Calculated properties

- NbWMo2Te8 [P-6m2], point defect S_Te (site 1 of 4), 1 in 32: rVV10 (remark: doubtful: the cells may differ in a second way, such as a distortion that only some of them made, so their differences needn't come from the stated change) electronic DOS in a window of about ±0.4 eV centered on the Fermi energy 0.350 states/eV per atom
- CuGa2Te4 [P-42m]: BEEF-vdW electronic DOS in a window of about ±0.4 eV centered on the Fermi energy 0.444 states/eV per atom